Task: estimate the r2SCAN+SOC result for neutral V<sub>Cu</sub> in LaCuAuGe<sub>2</sub> (No. 119) (25-atom cell).
Answer: density of states within about 0.4 eV of the Fermi level 0.312 states/eV per atom

Task: estimate the PBEsol result for Na2Ba2UO2S4 (P-1).
Answer: lattice constant a 6.321 Å, lattice constant b 6.692 Å and lattice constant c 6.739 Å

Task: estimate the r2SCAN+D3(BJ)-ATM result for Ge<sub>In</sub> (next to 3 As and 1 P) in In<sub>2</sub>Al<sub>4</sub>P<sub>3</sub>As<sub>3</sub> (No. 156) (1 in 8) (remark: doubtful: the moment doesn't fit the electron count, so bands are partly filled on this k-mesh).
Answer: net spin moment of the cell 0.555 μB and largest spin moment on one atom 0.082 μB

Task: estimate the PBEsol result for a thin (110)-oriented layer of MgScRhPd (about 11 Å thick, with Li for the outermost Mg).
Answer: mean distance to the nearest neighbour 2.659 Å, height between the outermost atoms 9.302 Å and distance from a replaced site to the nearest atom of the rest of the film 2.751 Å

Task: estimate the PBEsol+D3 result for As substituting for Se in MgAg2SnSe4 (I-42m) (25% As).
Answer: calculated gap between filled and empty levels 0.000 eV

Q: What does r²SCAN give for Rb2LiCrI6 (P-3m1)?
A: The hole mass (harmonic mean over directions) is 0.969 m_e and the largest spin moment on one atom is 3.192 μB.

Task: estimate the HSE06 result for ordered Sn<sub>0.5</sub>Ge<sub>0.25</sub>Si<sub>0.25</sub> (No. 24).
Answer: energy of formation 0.09 eV/atom

Q: What does PET-MAD-S 1.6 (machine-learned potential) give for neutral V<sub>Si</sub> (site 2 of 8) in SnGe<sub>2</sub>Si<sub>4</sub> (No. 160) (42-atom cell, from the pure elements)?
A: The defect formation energy is 1.29 eV.

Task: estimate the SCAN result for a neutral Ta vacancy (6-fold site) in Ta3Si2 (P4/mbm) (30-atom cell).
Answer: density of states within about 0.4 eV of the Fermi level 0.397 states/eV per atom

Task: estimate the vdW-DF2 result for S substituting for N (site 3 of 4) in Hf2CN (Pmm2) (1 in 8).
Answer: density of states within about 0.4 eV of the Fermi level 0.218 states/eV per atom

Q: What does r²SCAN give for Si substituting for P in CaAg4P2 (Cmmm) (25% Si)?
A: The lattice constant a is 4.151 Å, the lattice constant b is 15.02 Å, the lattice constant c is 4.136 Å, the mean distance from the doped site to its nearest neighbour is 2.242 Å and the change in volume per atom is 0.156 %.

Task: estimate the PBEsol result for PtPdNi2 (R-3m).
Answer: lowest optical phonon at the zone centre (negative if imaginary) 67.11 cm⁻¹

Task: estimate the PBEsol result for Pd<sub>Pt</sub> in Pt<sub>2</sub>Ag (No. 139) (1 in 18).
Answer: density of states within about 0.4 eV of the Fermi level 1.050 states/eV per atom

Task: estimate the HSE12s result for a (010) slab of imiterite (Ag<sub>2</sub>HgS<sub>2</sub>) (7.9 Å film).
Answer: calculated smallest direct gap 1.722 eV

Q: What does N12 give for Ti<sub>3</sub>Mo<sub>2</sub> (No. 166)?
A: The density of states within about 0.2 eV of the Fermi level is 1.348 states/eV per atom.

Task: estimate the HSE06 result for P<sub>Si</sub> (site 1 of 3) in Fe<sub>4</sub>TiSi<sub>3</sub> (No. 123) (1 in 12).
Answer: substitution energy 1.85 eV

Task: estimate the PBEsol result for Al<sub>5</sub>InP<sub>2</sub>As<sub>3</sub>Sb (No. 25).
Answer: Vickers hardness (empirical estimate) 5.559 GPa, longitudinal speed of sound in a polycrystal 5.574 km/s, transverse speed of sound in a polycrystal 3.102 km/s and elastic Debye temperature 357.5 K

Q: What does TM give for BaHgAsF(100) (No. 129) (6.7 Å film)?
A: The electron affinity is 3.26 eV.

Task: estimate the SevenNet-0 (machine-learned potential) result for the (11-20) surface of YPd2Sb (P63/mmc) (11.3 Å film).
Answer: surface energy 0.88 J/m2

Q: What does HSE06 give for YCuBC(100) (No. 129) (7.1 Å film)?
A: The calculated band gap is 0.00 eV.

Q: What does rev-vdW-DF2 give for a 2D slab of α-gallium telluride (2 layers)?
A: The hole mass (harmonic mean over directions) is 0.545 m_e.

Q: What does PBEsol give for BaMo<sub>3</sub>Te<sub>3</sub> (No. 176)?
A: The lowest optical phonon at the zone centre (negative if imaginary) is 54.67 cm⁻¹.

Task: estimate the r²SCAN result for Si<sub>As</sub> (site 2 of 2) in In<sub>4</sub>PAs<sub>2</sub>Sb (No. 82) (1 in 8).
Answer: lattice constant a 6.145 Å, lattice constant c 12.39 Å, mean distance from the doped site to its 4 nearest neighbours 2.591 Å and change in volume per atom -0.248 %

Task: estimate the PBEsol result for NiAs-type niobium monosulfide(10-10) (14.1 Å film).
Answer: density of states within about 0.2 eV of the Fermi level 0.641 states/eV per atom

Task: estimate the r²SCAN result for Cr<sub>W</sub> in Ta<sub>2</sub>WMn (No. 225) (25% Cr).
Answer: lattice constant a 6.253 Å, mean distance from the doped site to its 8 nearest neighbours 2.679 Å and change in volume per atom -1.860 %

Q: What does r²SCAN give for LaRuGe<sub>3</sub>(100) (No. 107) (4.4 Å film)?
A: The work function is 4.20 eV.

Task: estimate the HSE06 result for Ni3Al (P63/mmc).
Answer: net moment 0.35 μB/atom
In the lab, Ni3Al (L12, Pm-3m) shows a saturation moment per atom of 0.0575 μB.

Q: What does PBEsol give for neutral In<sub>V</sub> in V<sub>2</sub>Ru<sub>3</sub>In (No. 123) (24-atom cell)?
A: The density of states within about 0.4 eV of the Fermi level is 0.822 states/eV per atom.

Task: estimate the r²SCAN result for a neutral Pd vacancy (next to 2 Au, 8 Pd and 2 Pt) in PtPd6Au (P4/mmm) (32-atom cell, from the pure elements).
Answer: defect formation energy 1.10 eV

Q: What does PBEsol+SOC give for YNpSb<sub>2</sub> (No. 123)?
A: The density of states within about 0.4 eV of the Fermi level is 1.525 states/eV per atom, the largest spin moment on one atom is 3.335 μB, the largest orbital moment on one atom, in size is 4.077 μB and the energy of mixing from NpSb and YSb in the Fm-3m structure is 2.486 meV/atom.

Q: What does r²SCAN give for a thin (110)-oriented layer of Sc<sub>2</sub>HfCu (about 9 Å thick (on the ordered crystal's own axes), with Ag for the outermost Cu)?
A: The work function is 3.49 eV.

Task: estimate the r²SCAN result for Cr3Si (Pm-3n).
Answer: density of states within about 0.4 eV of the Fermi level 0.649 states/eV per atom